Computed values

## Ba3Ru2NiO9 [P-3m1], neutral Ba vacancy (site 1 of 2), 30-atom cell, from the pure elements
r2SCAN-L results
remark: not the ground state; doubtful: it includes the strain energy of another functional's geometry
formation enthalpy: 8.60 eV

## Mg2SrP2O8(10-11) surface [P-3, No. 147], 11.8 Å film
HSE12s results
VBM depth below vacuum: 7.89 eV

## V2MoB6 [P6/mmm], W substituting for V, 1 in 6
hybrid DFT (HSE06) results
remark: doubtful: it includes the strain energy of another functional's geometry
ΔE_sub: 2.23 eV

## BaSe3 [Cmcm], (001) surface, 11.7 Å film
DFT (r2SCAN) results
VBM depth below vacuum: 4.67 eV

## titanium disilicide [C2/c, No. 15], Pd incorporated on the Si sublattice (PdSi) (12-fold site), 1 in 20
DFT (r2SCAN) results
unit cell dimension a: 3.552 Å
b: 13.49 Å
lattice constant c: 3.592 Å
mean distance between the dopant and its 12 nearest neighbours: 2.781 Å
ΔV/V (per-atom volumes): 1.175 %

## antimony oxysulfide(100) surface [Cmc2_1, No. 36], 3.9 Å film
hybrid DFT (HSE06) results
remark: doubtful: the cells may differ in a second way, such as a distortion that only some of them made, so their differences needn't come from the stated change
electron affinity χ: 3.87 eV

## In2Ag4Au3(100) surface [C2/m, No. 12], 8.8 Å film
HSEsol+SOC results
calculated bandgap: 0.00 eV

## Ru2MnNb [P4/mmm, No. 123], neutral antisite Nb on the Mn sublattice (NbMn), 32-atom cell, from the pure elements
r2SCAN+rVV10 results
formation enthalpy: -0.15 eV

## Sr4YPt4 [C2/m]
DFT (r2SCAN) results
electronic density of states near the Fermi level (within about 0.4 eV): 0.416 states/eV per atom

## AlFeMn(110) surface [I4mm, No. 107], 9.4 Å film
HSE12 results
remark: doubtful: it includes the strain energy of another functional's geometry
γ_surf: 1.81 J/m2

## fergusonite lutetium orthotantalate [C2/c, No. 15], Li incorporated on the Ta sublattice (LiTa), 1 in 4
DFT (r2SCAN) results
total spin moment m_s of the cell: 4 μ_B
maximum atom-resolved spin moment: 0.773 μ_B

## cubic indium mononitride, Cl incorporated on the N sublattice (ClN), 1 in 16
optB88-vdW results
remark: doubtful
total spin moment m_s of the cell: 0.000 μ_B

## Zn2Pd8P [P4/mmm, No. 123], neutral vacant Zn site (VZn), 44-atom cell
hybrid DFT (HSE06) results
electronic density of states near the Fermi level (within about 0.4 eV): 0.446 states/eV per atom

## Sn3GaRh4Ca2 [C222, No. 21], Bi incorporated on the Sn sublattice (BiSn) (4-fold site), 1 in 9
DFT (r2SCAN) results
electronic density of states near the Fermi level (within about 0.4 eV): 0.470 states/eV per atom

## ScHf3Zn8 [P3m1], neutral Zn vacancy (site 2 of 4), 36-atom cell
hybrid DFT (HSE06) results
electronic density of states near the Fermi level (within about 0.4 eV): 0.651 states/eV per atom

## NbZrSb [Fmmm, No. 69]
DFT (PBEsol) results
electronic density of states near the Fermi level (within about 0.4 eV): 0.556 states/eV per atom
shear modulus (VRH average): 42.28 GPa
Young's modulus E in the Hill approximation: 115.2 GPa
ν_VRH: 0.362
v_L (polycrystal): 4.875 km/s
speed of sound (shear waves, polycrystal): 2.267 km/s

## Hf2RuAl3 [R-3m], neutral C interstitial, 24-atom cell, from the pure elements
PET-OMat-S (machine-learned potential) results
formation enthalpy: 1.14 eV

## Zn5Sc4Ca(101) surface [P4/mmm, No. 123], 6.6 Å film
DFT (PBEsol) results
calculated bandgap: 0.00 eV

## TlInCuCl2Br2 [Cmcm]
PET-OMAD-S (machine-learned potential) results
volume: 25.3 Å^3/atom

## ordered In0.25Ga0.5Al0.25P [P1, No. 1]
DFT (LDA) results
calculated widest DOS gap near the Fermi level E_F: 0.466 eV
calculated gap between the highest occupied and lowest unoccupied levels: 0.466 eV

## NiInSb(110) surface [F-43m, No. 216], 10.9 Å film
SevenNet-l3i5 (machine-learned potential) results
γ_surf: 0.60 J/m2

## chromium gallium carbide MAX phase [P6_3/mmc, No. 194], Re incorporated on the Cr sublattice (ReCr), 1 in 16
HSEsol results
electronic density of states near the Fermi level (within about 0.4 eV): 0.226 states/eV per atom
spin polarization ratio near the Fermi energy: 20.82 %
total spin moment m_s of the cell: 34.7 μ_B
maximum atom-resolved spin moment: 2.530 μ_B

## MoAl5 [R-3c], Zn substituting for Mo, 1 in 8
DFT (PBEsol) results
electronic density of states near the Fermi level (within about 0.4 eV): 0.325 states/eV per atom

## Ni5Pt6Mn(001) surface [P2/m, No. 10], 19.4 Å film
DFT (PBEsol) results
magnetic moment: 0.63 Bohr magnetons per atom